Computed values

compound  case  theory  remark  result
reaction MoH2Cp2* → MoH2(cyclo[CCHCHCHCH])(Cp)* + H* on Mo(110) precovered with 10.3 CO per nm²  simulation cell of 1.75 nm² in the surface plane  harmonic transition-state theory on r2SCAN+rVV10//rev-vdW-DF2  the same calculation in rev-vdW-DF2 missed its lab check on clean surfaces' barriers; the barrier may be far too high, as the path may not begin at the reactant's lowest pose; any barrier to entering the layer is left out; may be too fast, as any rise to the separated fragments isn't counted  log₁₀ of the reaction probability per gas-surface collision at 300 °C, without blocking by the layer 0.0
surface reaction Si3H8* → SiH3SiH2SiH2* + H* on silicon-terminated tetragonal MoSi2(112) precovered with 1.8 C6H6/nm²  simulation cell of 1.65 nm² in the surface plane  rev-vdW-DF2  this method missed its lab check on clean surfaces' barriers; any barrier to entering the layer is left out  transition-state energy referenced to the vapour-phase reactant 0.06 eV
amorphous 1:2:1 indium-gallium-zinc oxide  O atom (bonded to 1 In, 2 Ga and 1 Zn; 3.53 Å from the defect) at an O vacancy (charge +2; the missing O was bonded to 2 Ga and 1 Zn; nearest metals Ga at 1.9 Å, Zn at 2.3 Å, Ga at 2.6 Å, Zn at 3.2 Å and Zn at 3.2 Å)  r²SCAN  not checked against measurements; a learned potential made the glass; without the cell's charged background, about 0.2 eV higher per unit of positive charge; with the core hole its sign may differ  O 1s binding energy shift in the initial-state approximation, relative to the O mean in the pristine film 0.26 eV; initial-state O 1s core-level binding energy shift relative to the same atom in the defect-free structure 0.23 eV
Janus monolayer Sn2SSe of SnS type with Sn–S in the top sublayer and Sn–Se in the bottom sublayer  diagonally displaced polar state, full cell relaxation  r2SCAN+rVV10  not checked against measurements  relative energy E_rel with the polar configuration as reference 29.51 meV per 4-atom cell